r2SCAN meta-GGA run on Co3Ga3Ge (R-3m) finished: magnetic moment = 0.2 μB per atom